{"formula": "a-Al2O3 with an OH site density of 7.2 sites/nm²", "case": "reaction [CH3O3S]* + MoO2Cl2 → Cl* + [CH3O3S]MoO2Cl at a full inhibitor layer of methanesulfonic acid (bound by MeSO3H + OH* → CH3SO3* + H2O; 3.6 per nm²), less one molecule per cell,, cell footprint 1.11 nm², gas pressure set to 10 Pa", "xc": "transition-state theory on ωB97M-V//r²SCAN+rVV10", "remark": "not checked against measurements; one patch of a glass that a learned potential made; the slab has a lower form; with estimated vibrations", "log10 of the net rate per site in s⁻¹ at 250 °C, for this reaction in the absence of competing ones": -5.7, "log10 of the net rate per site in s⁻¹ at 400 °C, for this reaction in the absence of competing ones": -4.5, "log10 of the net rate per site in s⁻¹ at 550 °C, for this reaction in the absence of competing ones": -3.7}
{"formula": "a-SiO2 with an OH site density of 4.1 sites/nm²", "case": "reaction [CH3O3S]* + HfCl4 → Cl* + [CH3O3S]HfCl3 at a full inhibitor layer of methanesulfonic acid (bound by MeSO3H + OH* → CH3SO3* + H2O; 3.4 per nm²), cell footprint 1.45 nm², gas pressure set to 10 Pa", "xc": "transition-state theory on rev-vdW-DF2//r²SCAN+rVV10", "remark": "not checked against measurements; one patch of a glass that a learned potential made; the slab has a lower form; with estimated vibrations", "log10 of the net rate per site in s⁻¹ at 150 °C, for this reaction in the absence of competing ones": -5.8, "log10 of the net rate per site in s⁻¹ at 250 °C, for this reaction in the absence of competing ones": -5.0, "log10 of the net rate per site in s⁻¹ at 350 °C, for this reaction in the absence of competing ones": -4.5}
{"formula": "clean TiN(100)", "case": "reaction [C4H10O3Si]H* + MoO2Cl2 → [C4H10O3Si]MoOCl2(OH)* at a full inhibitor layer of butyltrihydroxysilane (bound by Si(nBu)(OH)3 → SiC4H11O3* + ½ H2; 5.6 per nm²), cell footprint 1.78 nm², gas pressure set to 10 Pa", "xc": "transition-state theory on r²SCAN+rVV10", "remark": "not checked against measurements; a higher saddle may lie on the way; the product can fall back, so it assumes a further step that takes 1 s; with estimated vibrations", "log10 of the net rate per site in s⁻¹ at 250 °C, for this reaction in the absence of competing ones": -31.1, "log10 of the net rate per site in s⁻¹ at 400 °C, for this reaction in the absence of competing ones": -27.5, "log10 of the net rate per site in s⁻¹ at 550 °C, for this reaction in the absence of competing ones": -25.3}
{"formula": "amorphous Si3N4 with 4.3 NH2 and 4.3 NH per nm²", "case": "reaction APTES → C9H22NO3Si* + H* (by N-H scission, opening one of the surface's Si-N bonds; APTES = (3-aminopropyl)triethoxysilane), 1.16 nm² cell, gas at 10 Pa", "xc": "transition-state theory on rev-vdW-DF2//r²SCAN+rVV10", "remark": "this method missed its lab check on sticking probabilities; crowded by its periodic images; its edge-sharing tetrahedra may be unusually reactive; one patch of a glass that a learned potential made; the product can fall back, so it assumes a further step that takes 1 s; the slab has a lower form", "log10 of the net rate per site in s⁻¹ at 150 °C, for this reaction in the absence of competing ones": -4.1, "log10 of the net rate per site in s⁻¹ at 250 °C, for this reaction in the absence of competing ones": -6.3, "log10 of the net rate per site in s⁻¹ at 350 °C, for this reaction in the absence of competing ones": -7.8, "log10 of the net rate per site in s⁻¹ at 450 °C, for this reaction in the absence of competing ones": -8.9}
{"formula": "bare tungsten(110)", "case": "reaction [C4H7O]* + HfCp(NMe2)3 → NMe2* + [C4H7O]Hf(C5H5)(NMe2)2* (HfCp(NMe2)3 = (cyclopentadienyl)tris(dimethylamido)hafnium) at a full inhibitor layer of butanal (bound by butanal → C4H7O* + ½ H2; 4.0 per nm²), cell footprint 1.48 nm², gas pressure set to 10 Pa", "xc": "transition-state theory on r²SCAN+rVV10", "remark": "not checked against measurements; from a constrained structure, not a true saddle; the final products' energy is unknown; with estimated vibrations", "log10 of the net rate per site in s⁻¹ at 150 °C, for this reaction in the absence of competing ones": -50.8, "log10 of the net rate per site in s⁻¹ at 250 °C, for this reaction in the absence of competing ones": -42.4, "log10 of the net rate per site in s⁻¹ at 350 °C, for this reaction in the absence of competing ones": -36.7}
{"formula": "a-HfO2 with an OH site density of 6.7 sites/nm²", "case": "reaction [C2H3O2]* + HfCp(NMe2)3 → NMe2* + [C2H3O2]Hf(C5H5)(NMe2)2* (HfCp(NMe2)3 = (cyclopentadienyl)tris(dimethylamido)hafnium) at a full inhibitor layer of acetic acid (bound by AcOH + OH* → C2H3O2* + H2O; 6.7 per nm²), less one molecule per cell,, cell footprint 1.19 nm², gas pressure set to 10 Pa", "xc": "transition-state theory on optB88-vdW//r²SCAN+rVV10", "remark": "not checked against measurements; one patch of a glass that a learned potential made; the product can fall back, so it assumes a further step that takes 1 s; with estimated vibrations", "log10 of the net rate per site in s⁻¹ at 150 °C, for this reaction in the absence of competing ones": -32.5, "log10 of the net rate per site in s⁻¹ at 250 °C, for this reaction in the absence of competing ones": -30.1, "log10 of the net rate per site in s⁻¹ at 350 °C, for this reaction in the absence of competing ones": -28.5}
{"formula": "bare ruthenium(0001)", "case": "reaction Hf(NMe2)4 → C8H23HfN4* + H* (by C-H scission; Hf(NMe2)4 = tetrakis(dimethylamido)hafnium) at a full inhibitor layer of pivalic acid (bound by tBuCOOH → C5H9O2* + ½ H2; 3.8 per nm²), less one molecule per cell,, cell footprint 1.57 nm², gas pressure set to 10 Pa", "xc": "transition-state theory on r²SCAN+rVV10", "remark": "not checked against measurements; assumes that the H is carried off; the inhibitors move aside, over an unknown barrier; with estimated vibrations", "log10 of the net rate per site in s⁻¹ at 150 °C, for this reaction in the absence of competing ones": -0.7, "log10 of the net rate per site in s⁻¹ at 250 °C, for this reaction in the absence of competing ones": -1.8, "log10 of the net rate per site in s⁻¹ at 350 °C, for this reaction in the absence of competing ones": -2.6}
{"formula": "bare molybdenum(110)", "case": "reaction TaCl5 → TaCl4* + Cl* at a full inhibitor layer of (dimethylamino)trimethylsilane (bound by SiMe3(NMe2) → SiC5H14N* + ½ H2; 2.0 per nm²), less one molecule per cell,, cell footprint 1.54 nm², gas pressure set to 10 Pa", "xc": "transition-state theory on r²SCAN+rVV10", "remark": "not checked against measurements; the product can fall back, so it assumes a further step that takes 1 s; with estimated vibrations", "log10 of the net rate per site in s⁻¹ at 250 °C, for this reaction in the absence of competing ones": 0.3, "log10 of the net rate per site in s⁻¹ at 400 °C, for this reaction in the absence of competing ones": 0.2, "log10 of the net rate per site in s⁻¹ at 550 °C, for this reaction in the absence of competing ones": 0.2}
{"formula": "model of the native oxide film on cobalt, wurtzite CoO(0001) with bridging OH at a surface density of 5.7 nm⁻²", "case": "reaction MoCl5 → MoCl4* + Cl* at a full inhibitor layer of butanethiol (bound by BuSH + OH* → C4H9S* + H2O; 5.7 per nm²), cell footprint 1.40 nm², gas pressure set to 10 Pa", "xc": "transition-state theory on rev-vdW-DF2//r²SCAN+rVV10", "remark": "not checked against measurements; a higher saddle may lie on the way; a surface atom is drawn up, over an unknown barrier; from a constrained structure, not a true saddle; its electronic state is in doubt; other bonds change too; the product can fall back, so it assumes a further step that takes 1 s; the top may be a constrained point on the way into the layer; this method nearly closes the oxide's gap; with estimated vibrations", "log10 of the net rate per site in s⁻¹ at 250 °C, for this reaction in the absence of competing ones": -15.7, "log10 of the net rate per site in s⁻¹ at 400 °C, for this reaction in the absence of competing ones": -12.2, "log10 of the net rate per site in s⁻¹ at 550 °C, for this reaction in the absence of competing ones": -11.2}
{"formula": "Cu2O(100) with 5.6 bridging OH per nm² (a model of copper's native oxide)", "case": "reaction O-H* + MoCl5 → O-MoCl4* + HCl at a full inhibitor layer of ethanol (bound by EtOH + OH* → C2H5O* + H2O; 5.6 per nm²), less one molecule per cell,, 1.43 nm² cell, gas at 10 Pa", "xc": "transition-state theory on rev-vdW-DF2//r²SCAN+rVV10", "remark": "not checked against measurements; an unconfirmed saddle; the separated products may be too high; with estimated vibrations", "log10 of the net rate per site in s⁻¹ at 250 °C, for this reaction in the absence of competing ones": 2.6, "log10 of the net rate per site in s⁻¹ at 400 °C, for this reaction in the absence of competing ones": 1.9, "log10 of the net rate per site in s⁻¹ at 550 °C, for this reaction in the absence of competing ones": 1.5}